{"formula": "OH-terminated α-cristobalite SiO₂(101), 4.9 single SiOH/nm²", "case": "reaction O-WF5* + H2O + H2O → O-WF4(OH)* + HF + H2O (co-reactant's ligand exchange; following O-H* + WF6 → O-WF5* + HF; the grafted W is bonded to one O of the surface), 1.63 nm² surface cell", "xc": "r2SCAN+rVV10", "d_W-O (new bond, final state) [angstrom]": 1.85}